* TlInGa2I4 (P2/m): r2SCAN+rVV10 Tl 6s orbital occupancy per atom 2.0, occupied Tl 6s band center relative to the valence band maximum -5.13 eV, Tl 6p orbital occupancy per atom 1.0, In 5s orbital occupancy per atom 1.9, occupied In 5s band center relative to the valence band maximum -3.41 eV, In 5p orbital occupancy per atom 1.0
* In3Pt12Mn (P4/mmm): r2SCAN In 5p orbital occupancy per atom 2.1, centre of gravity of the occupied In 5p states with respect to the Fermi energy -4.76 eV
* Ba8Se3S4 (C2/m): r2SCAN+rVV10 Ba 5p orbital occupancy per atom 6.0, centre of gravity of the occupied Ba 5p states with respect to the Fermi energy -14.54 eV, Se 4p orbital occupancy per atom 5.5, centre of gravity of the occupied Se 4p states with respect to the Fermi energy -3.56 eV, S 3p orbital occupancy per atom 5.5, centre of gravity of the occupied S 3p states with respect to the Fermi energy -3.70 eV
* C7H10CoN2O11 (P-1): r2SCAN+U+rVV10 N 2p orbital occupancy per atom 1.8, occupied N 2p band center relative to the valence band maximum -8.41 eV, H 1s orbital occupancy per atom 0.4, occupied H 1s band center relative to the valence band maximum -7.50 eV, Co 3d orbital occupancy per atom 7.2, occupied Co 3d band center relative to the valence band maximum -2.22 eV
* IrAlBiO6 (P-31c): r2SCAN Ir 5d orbital occupancy per atom 6.1, occupied Ir 5d band center relative to the valence band maximum -5.15 eV, O 2p orbital occupancy per atom 4.9, occupied O 2p band center relative to the valence band maximum -3.75 eV
* Sn3Pd4Ba2Ge (P-4m2): r2SCAN Sn 5p orbital occupancy per atom 2.9, centre of gravity of the occupied Sn 5p states with respect to the Fermi energy -2.55 eV, Ge 4s orbital occupancy per atom 1.6, centre of gravity of the occupied Ge 4s states with respect to the Fermi energy -8.12 eV, Ge 4p orbital occupancy per atom 3.0, centre of gravity of the occupied Ge 4p states with respect to the Fermi energy -2.48 eV
* AlAuAg (I4mm): r2SCAN Ag 4d orbital occupancy per atom 9.8, centre of gravity of the occupied Ag 4d states with respect to the Fermi energy -5.49 eV, Au 5d orbital occupancy per atom 9.6, centre of gravity of the occupied Au 5d states with respect to the Fermi energy -5.42 eV, Al 3p orbital occupancy per atom 2.5, centre of gravity of the occupied Al 3p states with respect to the Fermi energy -4.37 eV
* Ga8Pt2Ni3 (Cmmm): r2SCAN Ga 4p orbital occupancy per atom 2.1, centre of gravity of the occupied Ga 4p states with respect to the Fermi energy -4.30 eV
* Y3CoGa5 (P-62m): r2SCAN Ga 4p orbital occupancy per atom 2.3, centre of gravity of the occupied Ga 4p states with respect to the Fermi energy -2.58 eV
* CrSnF4 (I41md): r2SCAN+U F 2p orbital occupancy per atom 5.6, occupied F 2p band center relative to the valence band maximum -6.05 eV
* AlNi5P (P4/mmm): r2SCAN Ni 3d orbital occupancy per atom 8.9, centre of gravity of the occupied Ni 3d states with respect to the Fermi energy -2.21 eV, Al 3p orbital occupancy per atom 2.5, centre of gravity of the occupied Al 3p states with respect to the Fermi energy -4.23 eV, P 3p orbital occupancy per atom 3.8, centre of gravity of the occupied P 3p states with respect to the Fermi energy -5.79 eV
* Ba6Ag5 (Immm): r2SCAN Ba 5p orbital occupancy per atom 6.0, centre of gravity of the occupied Ba 5p states with respect to the Fermi energy -14.51 eV, Ag 4d orbital occupancy per atom 9.9, centre of gravity of the occupied Ag 4d states with respect to the Fermi energy -4.91 eV